DFT results

scheelite-type VLuO₄ in I4₁/a / r2SCAN / electron effective mass 2.25 electron masses
C16H11BrO in P1 / r2SCAN+rVV10+SOC (remark: doubtful) / electron effective mass 5.05 electron masses
orthorhombic GeBrF₃ in Cmc2₁, at p = 3 GPa / r2SCAN+D3(BJ) / electron effective mass 0.52 electron masses
CrSeBr in C2/m / r2SCAN+rVV10 / electron effective mass 0.65 electron masses
monoclinic Sn₂MgI₆ in C2/m, constrained to the MgGe₂I₆ lattice / LDA / electron effective mass 0.45 electron masses
rhombohedral MnAg₂SeO₆ in R3 / r2SCAN / electron effective mass 0.47 electron masses
n-butane (C₄H₁₀), at p = 3 GPa / HSE06+D3 (remark: doubtful) / electron effective mass 1.77 electron masses
orthorhombic Zn₃HgCdSe₅ in Imm2 / PBEsol / electron effective mass 0.05 electron masses
monoclinic YLaK₂O₄ in P2/m / revTPSS (remark: doubtful) / electron effective mass 0.77 electron masses
tetragonal Sn₃CdO₄ in I4mm / OFR2 / electron effective mass 0.70 electron masses
trigonal CdHgMgS₃ in P3m1 / PBEsol / electron effective mass 0.11 electron masses
monoclinic C₃₄H₂₄Te₂ in C2/c / r2SCAN+D3(BJ) / electron effective mass 1.28 electron masses
Sn₂La₂O₇ pyrochlore, uniaxial strain ∥ [001]: -2% / r2SCAN / electron effective mass 0.36 electron masses
tetragonal AlHg₂LiSe₄ in I4̄ / HSE06 / electron effective mass 0.17 electron masses
coesite (SiO₂), (100) biaxial strain, ε = +2% / PBEsol / electron effective mass 0.47 electron masses; vs observed: SiO2 (amorphous): electron mass 0.5 m_e (film, tunnelling effective mass, thermally grown thin oxide, Fowler-Nordheim tunnelling)
cubic YOH in F4̄3m / r2SCAN / electron effective mass 0.65 electron masses